DFT results

| formula | symmetry | theory | lowest zone-center optical phonon frequency (negative if imaginary) [cm⁻¹] |
|---|---|---|---|
| TiTaNb3 | C2/m | MACE-MPA-0 (machine-learned potential) | 86.95 |
| In4AlAs3Sb2 | R3m | GGA-PBEsol | 26.70 |
| ReFeP | Pnma | GGA-PBEsol | 120.5 |
| Y₂RuIn₃ | P6₃/mmc | GGA-PBEsol | 50.65 |
| Au₁₃Cu₂ | P1̄ | GGA-PBEsol | 37.88 |
| Co₂BiO₆ | P3̄1m | PET-OMat-S (machine-learned potential) | 124.3 |
| Hg₃SSe₂ | Cmc2₁ | GGA-PBEsol | 21.26 |
| Mo₂IrCo | P4/mmm | GGA-PBEsol | 121.9 |
| LaYBi₂ | R3̄m | GGA-PBEsol | 84.68 |
| La₃Au₂As₄ | C2/m | GGA-PBEsol | 38.92 |
| TaIrRh | P6₃/mmc | GGA-PBEsol | 84.46 |
| Ru₃Rh | Imm2 | GGA-PBEsol | 139.9 |
| Rh2AgGa2 | P4/mbm | PET-MAD-S 1.6 (machine-learned potential) | 30.05 |
| TiNb₃CN₃ | R3m | PET-MAD-S 1.6 (machine-learned potential) | 107.0 |
| HfCrFeAl | F4̄3m | r²SCAN | 216.7 |
| ordered PbS₀.₄Se₀.₂Te₀.₄ | Imm2 | GGA-PBEsol | -55.73 |